- ZnCuSi (F-43m): SevenNet-l3i5 (machine-learned potential) lowest optical phonon at the zone centre (negative if imaginary) 122.2 cm⁻¹